{"compound": "B2 NiAl", "space_group": "Pm-3m", "system": "(110) surface, 6.1 Å film", "method": "PBEsol", "mean nearest-neighbour distance [Å]": 2.435, "film thickness t from the outermost nuclear positions [Å]": 4.218, "minimum atomic pair distance r_min [Å]": 2.386}